DFT results

compound & symmetry & case & functional & remark & result \\
\hline
AgCuGa2Se4 & I-4 & Cu vacancy & DD-RSH-CAM & - & (0/-1) level relative to the valence band maximum 0.05 eV; (0/-1) level's depth below the conduction band minimum 1.77 eV \\
HgCd2Se3 & Cc & interstitial Cd & r2SCAN+rVV10 with HSE06 band edges & further charges may be stable & (+2/+1) level relative to the valence band maximum 0.91 eV; (+2/+1) level's depth below the conduction band minimum 0.02 eV; (+1/0) level relative to the valence band maximum 0.93 eV; (+1/0) level's depth below the conduction band minimum 0.01 eV \\
Sr2P2S6 & P21/c & Sr vacancy & r2SCAN with HSE06 band edges & further charges may be stable & (+1/-2) level relative to the valence band maximum 0.75 eV; (+1/-2) level's depth below the conduction band minimum 3.52 eV \\
Ba$_{4}$Bi$_{2}$O & I4mm, No. 107 & hydrogen interstitial & HSE & - & (+1/-1) level relative to the valence band maximum 0.46 eV; (+1/-1) level's depth below the conduction band minimum 0.61 eV \\
TmAcWO$_{6}$ & P312, No. 149 & magnesium substitutional on actinium & HSE & 4f levels left out & (0/-1) level relative to the valence band maximum 0.94 eV; (0/-1) level's depth below the conduction band minimum 3.74 eV \\
zinc-blende CdTe & F-43m & As on Te's site & HSE & the host may rearrange around As_Te(+1) & (+1/-1) level relative to the valence band maximum 0.19 eV; (+1/-1) level's depth below the conduction band minimum 1.32 eV \\
SrCuScSe$_{2}$S & Cmcm, No. 63 & copper vacancy & r2SCAN with HSE06 band edges & - & (0/-1) level relative to the valence band maximum 0.02 eV; (0/-1) level's depth below the conduction band minimum 1.59 eV \\
β-Ga$_{2}$O$_{3}$ & - & nitrogen substitutional on oxygen & HSE & - & (+4/+2) level relative to the valence band maximum 0.97 eV; (+4/+2) level's depth below the conduction band minimum 3.21 eV; (+2/+1) level relative to the valence band maximum 1.22 eV; (+2/+1) level's depth below the conduction band minimum 2.96 eV; (+1/0) level relative to the valence band maximum 1.61 eV; (+1/0) level's depth below the conduction band minimum 2.58 eV \\
MoTeO$_{6}$ & R$\bar{3}$, No. 148 & niobium substitutional on molybdenum & r2SCAN with HSE06 band edges & - & (+3/-1) level relative to the valence band maximum 1.00 eV; (+3/-1) level's depth below the conduction band minimum 1.87 eV \\
IrSbS & Pbca, No. 61 & hydrogen interstitial & r2SCAN with HSE06 band edges & - & (+1/-1) level relative to the valence band maximum 1.68 eV; (+1/-1) level's depth below the conduction band minimum 0.41 eV \\
HgBeS$_{2}$ & I$\bar{4}$2d, No. 122 & mercury on the sulfur site & HSE & - & (+2/+1) level relative to the valence band maximum 2.02 eV; (+2/+1) level's depth below the conduction band minimum 0.47 eV; (+1/0) level relative to the valence band maximum 2.24 eV; (+1/0) level's depth below the conduction band minimum 0.26 eV; (0/-1) level relative to the valence band maximum 2.47 eV; (0/-1) level's depth below the conduction band minimum 0.02 eV \\
P$_{2}$O$_{5}$ & Fdd2, No. 43 & fluorine substitutional on oxygen, Wyck. 16b, frac. coords. 0.08 0.31 0.02 & HSE & - & (+1/-1) level relative to the valence band maximum 4.53 eV; (+1/-1) level's depth below the conduction band minimum 3.09 eV \\
Cd3SeS2 & Fdd2 & Li on Cd's site, site 16b at 0.01 0.42 0.51 & HSE & further charges may be stable & (+1/-1) level relative to the valence band maximum 0.23 eV; (+1/-1) level's depth below the conduction band minimum 1.66 eV \\
MgZrN$_{2}$ & I4$_{1}$/amd, No. 141 & zirconium self-interstitial & DD-RSH-CAM & further charges may be stable & (+1/0) level relative to the valence band maximum 1.75 eV; (+1/0) level's depth below the conduction band minimum 0.00 eV \\
MgCdZn$_{2}$Se$_{4}$ & I$\bar{4}$2m, No. 121 & zinc vacancy & HSE & further charges may be stable & (+2/0) level relative to the valence band maximum 0.43 eV; (+2/0) level's depth below the conduction band minimum 2.00 eV; (0/-2) level relative to the valence band maximum 0.99 eV; (0/-2) level's depth below the conduction band minimum 1.44 eV \\
rutile SnO$_{2}$ & - & indium substitutional on tin & r2SCAN with HSE06 band edges & further charges may be stable & (0/-1) level relative to the valence band maximum 0.85 eV; (0/-1) level's depth below the conduction band minimum 1.99 eV \\
SrZnPF & P4/nmm, No. 129 & zinc vacancy & HSE & - & (+2/0) level relative to the valence band maximum 0.04 eV; (+2/0) level's depth below the conduction band minimum 1.67 eV; (0/-2) level relative to the valence band maximum 0.30 eV; (0/-2) level's depth below the conduction band minimum 1.41 eV \\
columbite MgNb$_{2}$O$_{6}$ & - & magnesium self-interstitial & r2SCAN with HSE06 band edges & - & (+2/+1) level relative to the valence band maximum 4.17 eV; (+2/+1) level's depth below the conduction band minimum 1.03 eV \\
MoO3-II & P21/m & O vacancy, site 2e at 0.6 0.25 0.18 & DD-RSH-CAM & further charges may be stable & (+2/+1) level relative to the valence band maximum 2.74 eV; (+2/+1) level's depth below the conduction band minimum 1.92 eV; (+1/0) level relative to the valence band maximum 3.43 eV; (+1/0) level's depth below the conduction band minimum 1.24 eV \\
RuGa$_{2}$ & Fddd, No. 70 & tin substitutional on gallium & HSE & - & (+1/0) level relative to the valence band maximum 0.58 eV; (+1/0) level's depth below the conduction band minimum 0.00 eV \\
Sc2Se2S & C2/m & Sc vacancy, site 2d at 0 0.5 0.5 & r2SCAN with HSE06 band edges & further charges may be stable & (+1/-3) level relative to the valence band maximum 0.28 eV; (+1/-3) level's depth below the conduction band minimum 1.25 eV \\
10H-ZnS & P6$_{3}$mc, No. 186 & zinc self-interstitial & r2SCAN with HSE06 band edges & further charges may be stable & (+2/+1) level relative to the valence band maximum 2.24 eV; (+2/+1) level's depth below the conduction band minimum 1.14 eV; (+1/0) level relative to the valence band maximum 2.38 eV; (+1/0) level's depth below the conduction band minimum 1.00 eV \\
BaAsSe$_{3}$ & P2$_{1}$/c, No. 14 & phosphorus substitutional on selenium, Wyckoff 4e, x = 0.36, y = 0.5, z = 0.27 & HSE & - & (+1/0) level relative to the valence band maximum 0.44 eV; (+1/0) level's depth below the conduction band minimum 1.98 eV; (0/-1) level relative to the valence band maximum 1.19 eV; (0/-1) level's depth below the conduction band minimum 1.23 eV \\
AgInW$_{2}$O$_{8}$ & P2/c, No. 13 & indium vacancy & r2SCAN with HSE06 band edges & - & (-2/-3) level relative to the valence band maximum 1.35 eV; (-2/-3) level's depth below the conduction band minimum 2.17 eV \\